At the r²SCAN level, Li8BC7 [P-1] (middle pair) shows a shortest B–B distance of 1.628 Å.